DFT results

| crystal | symmetry | case | method | remark | result |
|---|---|---|---|---|---|
| TaCu | R-3m | (11-20) surface, 8.3 Å film | PBEsol | - | mean nearest-neighbour distance 2.586 Å; slab thickness d between the centres of the outermost atoms 6.692 Å; smallest interatomic separation 2.550 Å |
| (010)-oriented MgIn2 surface | C2/m | d_slab = 8.7 Å | PBEsol | - | mean nearest-neighbour distance 3.170 Å; slab thickness d between the centres of the outermost atoms 6.572 Å; smallest interatomic separation 3.147 Å |
| (100)-oriented FeB-type titanium monosilicide surface | Pnma | d_slab = 6.5 Å | PBEsol | - | mean nearest-neighbour distance 2.427 Å; slab thickness d between the centres of the outermost atoms 4.801 Å; smallest interatomic separation 2.364 Å |
| (100)-oriented TiNiGeV surface | Pmn2_1 | d_slab = 4.2 Å | PBEsol | - | mean nearest-neighbour distance 2.380 Å; slab thickness d between the centres of the outermost atoms 2.671 Å; smallest interatomic separation 2.246 Å |
| W2Se3Te | C2/m | two-dimensional structure, 1-layer-thick film | r²SCAN+D3(BJ) | - | mean nearest-neighbour distance 2.562 Å; thickness t measured between outermost atomic centres 3.544 Å; cell parameter a 3.361 Å; b-axis lattice constant 5.810 Å |
| LiAg | - | (110)-cut slab, thickness ≈ 13 Å, Zr substituted for the outermost Li | PBE | - | mean nearest-neighbour distance 2.741 Å; thickness t measured between outermost atomic centres 12.01 Å; minimum distance d_min from a substitution site to any atom in the rest of the slab 2.793 Å |
| WMoSe3Te | Pmn2_1 | two-dimensional structure, 1-layer-thick film | PBE+D3(BJ) | - | mean nearest-neighbour distance 2.562 Å; thickness t measured between outermost atomic centres 3.570 Å; cell parameter a 3.333 Å; b-axis lattice constant 5.768 Å |
| (010)-oriented NiVTe4 surface | P2_1/m | d_slab = 5.4 Å | PBEsol | - | mean nearest-neighbour distance 2.469 Å; slab thickness d between the centres of the outermost atoms 4.296 Å; smallest interatomic separation 2.297 Å |
| lithium hexafluoroplatinate(IV) | P4_2/mnm | (001) face, d_slab = 4.6 Å | PBEsol | - | mean nearest-neighbour distance 1.923 Å; slab thickness d between the centres of the outermost atoms 2.869 Å; smallest interatomic separation 1.893 Å |
| (11-20)-oriented Pb4SnSe5 surface | R-3m | d_slab = 6.4 Å | PBEsol | - | mean nearest-neighbour distance 2.811 Å; slab thickness d between the centres of the outermost atoms 4.276 Å; smallest interatomic separation 2.665 Å |
| WMoGe2Si2 | C2/m | (110) surface, 9.0 Å film | PBEsol | - | mean nearest-neighbour distance 2.570 Å; slab thickness d between the centres of the outermost atoms 8.020 Å; smallest interatomic separation 2.520 Å |
| (111)-oriented L12 MnPt3 surface | - | d_slab = 4.4 Å | LDA | - | mean nearest-neighbour distance 2.666 Å; slab thickness d between the centres of the outermost atoms 2.202 Å; smallest interatomic separation 2.662 Å |
| (11-20)-oriented In4As3Sb surface | P3m1 | d_slab = 11.1 Å | PBE | - | mean nearest-neighbour distance 2.683 Å; slab thickness d between the centres of the outermost atoms 9.907 Å; smallest interatomic separation 2.621 Å |
| (11-20)-oriented ScVNO surface | R3m | d_slab = 9.0 Å | PBEsol | doubtful | mean nearest-neighbour distance 1.996 Å; slab thickness d between the centres of the outermost atoms 7.608 Å; smallest interatomic separation 1.905 Å |
| ThPd2Si2 | - | (100)-cut slab, thickness ≈ 10 Å, Mn substituted for the outermost Pd | PBEsol | - | mean nearest-neighbour distance 2.538 Å; thickness t measured between outermost atomic centres 8.390 Å; minimum distance d_min from a substitution site to any atom in the rest of the slab 2.352 Å |
| BeOs2Si | - | (110) film, about 8 Å thick (on the ordered crystal's own axes), with V for the outermost Be | PBEsol | - | mean nearest-neighbour distance 2.458 Å; thickness t measured between outermost atomic centres 6.433 Å; minimum distance d_min from a substitution site to any atom in the rest of the slab 2.524 Å |
| (010)-oriented HZO surface | Pc | d_slab = 10.1 Å | PBEsol | - | mean nearest-neighbour distance 2.049 Å; slab thickness d between the centres of the outermost atoms 9.246 Å; smallest interatomic separation 1.956 Å |
| Ga3AlP3As | Cm | (010) surface, 5.9 Å film | PBE | - | mean nearest-neighbour distance 2.375 Å; slab thickness d between the centres of the outermost atoms 4.522 Å; smallest interatomic separation 2.337 Å |
| TiCoSi | Pnma | (001) surface, 3.4 Å film | PBE | - | mean nearest-neighbour distance 2.353 Å; slab thickness d between the centres of the outermost atoms 2.054 Å; smallest interatomic separation 2.238 Å |
| (010)-oriented MgZnO2 surface | Pmmn | d_slab = 4.2 Å | PBEsol | - | mean nearest-neighbour distance 2.107 Å; slab thickness d between the centres of the outermost atoms 2.246 Å; smallest interatomic separation 2.091 Å |
| CuZnSe2 | R3m | (11-20) surface, 5.8 Å film | PBEsol | - | mean nearest-neighbour distance 2.340 Å; slab thickness d between the centres of the outermost atoms 4.402 Å; smallest interatomic separation 2.303 Å |
| (001)-oriented CoAl4 surface | I4/m | d_slab = 7.5 Å | PBEsol | - | mean nearest-neighbour distance 2.420 Å; slab thickness d between the centres of the outermost atoms 6.833 Å; smallest interatomic separation 2.355 Å |
| (100)-oriented MnP-type nickel germanide surface | - | d_slab = 7.9 Å | PBEsol | - | mean nearest-neighbour distance 2.349 Å; slab thickness d between the centres of the outermost atoms 7.152 Å; smallest interatomic separation 2.314 Å |
| In2AlSe3 | - | sheet | PBEsol | - | mean nearest-neighbour distance 2.527 Å; thickness t measured between outermost atomic centres 5.367 Å; cell parameter a 3.892 Å; b-axis lattice constant 20.28 Å; average distance d_avg from Al to the 4 nearest atoms 2.497 Å |
| (11-20)-oriented sodium ferrite surface | R-3m | d_slab = 5.7 Å | LDA | - | mean nearest-neighbour distance 1.952 Å; slab thickness d between the centres of the outermost atoms 4.801 Å; smallest interatomic separation 1.814 Å |
| (11-20)-oriented CaZrBi2 surface | R-3m | d_slab = 4.3 Å | PBE | - | mean nearest-neighbour distance 2.981 Å; slab thickness d between the centres of the outermost atoms 2.792 Å; smallest interatomic separation 2.903 Å |
| (11-20)-oriented CsKBr2 surface | P-3m1 | d_slab = 7.1 Å | PBEsol | - | mean nearest-neighbour distance 3.223 Å; slab thickness d between the centres of the outermost atoms 4.874 Å; smallest interatomic separation 3.122 Å |
| TiPdSi2 | Pmn21 | (100) surface, 7.8 Å film | PBE | - | mean nearest-neighbour distance 2.502 Å; slab thickness d between the centres of the outermost atoms 6.120 Å; smallest interatomic separation 2.432 Å |
| (110)-oriented CuAu-type NiPt surface | - | d_slab = 17.1 Å | PBEsol | - | mean nearest-neighbour distance 2.581 Å; slab thickness d between the centres of the outermost atoms 15.13 Å; smallest interatomic separation 2.538 Å |
| (110)-oriented Heusler Ni2MnSn surface | - | d_slab = 4.2 Å | PBEsol | - | mean nearest-neighbour distance 2.476 Å; slab thickness d between the centres of the outermost atoms 2.608 Å; smallest interatomic separation 2.432 Å |
| (11-20)-oriented Cd2AsCl surface | R3m | d_slab = 6.6 Å | PBEsol | - | mean nearest-neighbour distance 2.513 Å; slab thickness d between the centres of the outermost atoms 5.075 Å; smallest interatomic separation 2.459 Å |
| ZrTiSeS3O2 | - | two-dimensional structure | PBEsol | - | mean nearest-neighbour distance 2.062 Å; thickness t measured between outermost atomic centres 6.096 Å; cell parameter a 3.393 Å; b-axis lattice constant 4.823 Å; average S nearest-neighbor distance 2.248 Å; average O nearest-neighbor distance 1.798 Å |